First-principles data

3-atom rhodium cluster on an unsupported MoS2 monolayer with one out of 16 upper-layer S atoms missing, putative global minimum, unreacted with the surface by r²SCAN+rVV10 (remark: this method missed its lab check) -> E_f/atom, referenced to the bulk metal 1.51 eV, binding energy per atom relative to free atoms (positive = bound) 4.27 eV
a 3-atom Ta cluster on bare Si(100), with buckled dimers (p(2×2)), lowest form found, unreacted with the surface by rev-vdW-DF2 (remark: the same calculation in r2SCAN+rVV10 missed its lab check; an atom lies within the surface; rests on an intact structure that is metastable against reacting with the surface; the flat form isn't level) -> E_f/atom, referenced to the bulk metal 1.41 eV, binding energy per atom relative to free atoms (positive = bound) 6.85 eV
6-atom W cluster on bare Ti-terminated TiN(111), putative global minimum, unreacted with the surface by RPBE (remark: the same calculation in r2SCAN+rVV10 missed its lab check; a larger cell may hold a lower, longer shape; the slab's magnetism may be an artefact) -> E_f/atom, referenced to the bulk metal 1.27 eV, binding energy per atom relative to free atoms (positive = bound) 6.39 eV, energy required to break up into separate 4- and 2-atom clusters on the surface 1.38 eV, energy required to break up into separate 3- and 3-atom clusters on the surface 1.62 eV
Ru cluster (n = 4) deposited on α-cristobalite SiO2(101) with 4.9 Q³ (single) silanols per nm², putative global minimum, unreacted with the surface by PBEsol (remark: the same calculation in r2SCAN+rVV10 missed its lab check; rests on an intact structure that is metastable against reacting with the surface) -> E_f/atom, referenced to the bulk metal 3.74 eV, binding energy per atom relative to free atoms (positive = bound) 4.03 eV, energy required to break up into separate 2- and 2-atom clusters on the surface 5.14 eV